Computed values

Calculations on positive charge carriers (holes) in tetragonal Ag₂GeP₂ (space group I-42d) with r²SCAN+SOC (remark: The undoped crystal's own electrons and holes change the coefficient by 10 μV/K or more up to 10¹⁹ per cm³ at 300 K, up to 10¹⁹ at 600 K and up to 10²⁰ at 900 K, and the second set's often at heavier doping and lower temperature too. Those values, of which some even have their sign reversed, hang on the overlap, and on giving electrons and holes the same relaxation time. r2SCAN can close a real gap. HSE06 gives these bands a gap of 0.19 eV) yield a Seebeck coefficient at 600 K and a carrier concentration of 1e+18 cm⁻³ of -3 μV/K, a Seebeck coefficient at 600 K and a carrier concentration of 1e+19 cm⁻³ of 37 μV/K and a Seebeck coefficient at 600 K and a carrier concentration of 1e+20 cm⁻³ of 69 μV/K.
Calculations on positive charge carriers (holes) in triclinic rubidium niobate with HSE06+SOC yield a Seebeck coefficient at 600 K and a carrier concentration of 1e+18 cm⁻³ of 733 μV/K, a Seebeck coefficient at 600 K and a carrier concentration of 1e+19 cm⁻³ of 534 μV/K, a Seebeck coefficient at 600 K and a carrier concentration of 1e+20 cm⁻³ of 335 μV/K and a Seebeck coefficient at 600 K and a carrier concentration of 1e+21 cm⁻³ of 133 μV/K.
With r²SCAN+SOC, we obtain for positive charge carriers (holes) in orthorhombic SnCsPS₄ (space group Pnma) a Seebeck coefficient at 600 K and a carrier concentration of 1e+18 cm⁻³ of 673 μV/K, a Seebeck coefficient at 600 K and a carrier concentration of 1e+19 cm⁻³ of 474 μV/K, a Seebeck coefficient at 600 K and a carrier concentration of 1e+20 cm⁻³ of 275 μV/K and a Seebeck coefficient at 600 K and a carrier concentration of 1e+21 cm⁻³ of 74 μV/K.
Calculations on positive charge carriers (holes) in monoclinic SnHgS (space group P2₁/m) with HSE06+SOC yield a Seebeck coefficient at 600 K and a carrier concentration of 1e+18 cm⁻³ of 51 μV/K, a Seebeck coefficient at 600 K and a carrier concentration of 1e+19 cm⁻³ of 55 μV/K, a Seebeck coefficient at 600 K and a carrier concentration of 1e+20 cm⁻³ of 74 μV/K and a Seebeck coefficient at 600 K and a carrier concentration of 1e+21 cm⁻³ of 26 μV/K.
With HSE06+SOC, we obtain for free carriers (electrons) in rutile tin dioxide a Seebeck coefficient at 600 K and a carrier concentration of 1e+18 cm⁻³ of -395 μV/K, a Seebeck coefficient at 600 K and a carrier concentration of 1e+19 cm⁻³ of -205 μV/K and a Seebeck coefficient at 600 K and a carrier concentration of 1e+20 cm⁻³ of -66 μV/K.
Calculations on free carriers (electrons) in tetragonal ordered Mg₀.₄Cd₀.₂Zn₀.₄Te (space group I-4m2) with r²SCAN+SOC yield a Seebeck coefficient at 600 K and a carrier concentration of 1e+18 cm⁻³ of -348 μV/K, a Seebeck coefficient at 600 K and a carrier concentration of 1e+19 cm⁻³ of -166 μV/K and a Seebeck coefficient at 600 K and a carrier concentration of 1e+20 cm⁻³ of -65 μV/K.
Calculations on electrons in monoclinic Cu2SiS3 (space group Cc) with r²SCAN+SOC yield a Seebeck coefficient at 600 K and a carrier concentration of 1e+18 cm⁻³ of -557 μV/K, a Seebeck coefficient at 600 K and a carrier concentration of 1e+19 cm⁻³ of -368 μV/K, a Seebeck coefficient at 600 K and a carrier concentration of 1e+20 cm⁻³ of -224 μV/K and a Seebeck coefficient at 600 K and a carrier concentration of 1e+21 cm⁻³ of -122 μV/K.
Calculations on free carriers (electrons) in tetragonal Pb₂CsCl₅ with HSE06+SOC yield a Seebeck coefficient at 600 K and a carrier concentration of 1e+18 cm⁻³ of -648 μV/K, a Seebeck coefficient at 600 K and a carrier concentration of 1e+19 cm⁻³ of -451 μV/K, a Seebeck coefficient at 600 K and a carrier concentration of 1e+20 cm⁻³ of -259 μV/K and a Seebeck coefficient at 600 K and a carrier concentration of 1e+21 cm⁻³ of -114 μV/K.
With r²SCAN+SOC, we obtain for free carriers (electrons) in monoclinic In₂SiTe₆ (space group C2/c) (remark: The undoped crystal's own electrons and holes change the coefficient by 10 μV/K or more up to 10¹⁹ per cm³ at 900 K, and the second set's often at heavier doping and lower temperature too. Those values hang on the gap, and on giving electrons and holes the same relaxation time. r2SCAN usually makes a gap too narrow. HSE06 gives these bands a gap of 1.22 eV) a Seebeck coefficient at 600 K and a carrier concentration of 1e+18 cm⁻³ of -631 μV/K, a Seebeck coefficient at 600 K and a carrier concentration of 1e+19 cm⁻³ of -434 μV/K, a Seebeck coefficient at 600 K and a carrier concentration of 1e+20 cm⁻³ of -239 μV/K and a Seebeck coefficient at 600 K and a carrier concentration of 1e+21 cm⁻³ of -62 μV/K.
Calculations on positive charge carriers (holes) in monoclinic Li₂Sn(OH)₆ (lithium hexahydroxostannate) (space group P2₁/c) with r²SCAN+SOC (remark: The holes are so heavy that they may hop rather than move in bands, which the calculation assumes) yield a Seebeck coefficient at 600 K and a carrier concentration of 1e+18 cm⁻³ of 802 μV/K, a Seebeck coefficient at 600 K and a carrier concentration of 1e+19 cm⁻³ of 604 μV/K, a Seebeck coefficient at 600 K and a carrier concentration of 1e+20 cm⁻³ of 406 μV/K and a Seebeck coefficient at 600 K and a carrier concentration of 1e+21 cm⁻³ of 209 μV/K.
Calculations on free carriers (electrons) in rhombohedral Lu₂(CN₂)₃ (lutetium carbodiimide) (space group R-3c) with HSE06+SOC yield a Seebeck coefficient at 600 K and a carrier concentration of 1e+18 cm⁻³ of -775 μV/K, a Seebeck coefficient at 600 K and a carrier concentration of 1e+19 cm⁻³ of -576 μV/K, a Seebeck coefficient at 600 K and a carrier concentration of 1e+20 cm⁻³ of -378 μV/K and a Seebeck coefficient at 600 K and a carrier concentration of 1e+21 cm⁻³ of -182 μV/K.
With HSE06+SOC, we obtain for holes in Y2ScIn3Se6 (space group C2/m) a Seebeck coefficient at 600 K and a carrier concentration of 1e+18 cm⁻³ of 403 μV/K, a Seebeck coefficient at 600 K and a carrier concentration of 1e+19 cm⁻³ of 214 μV/K and a Seebeck coefficient at 600 K and a carrier concentration of 1e+20 cm⁻³ of 73 μV/K.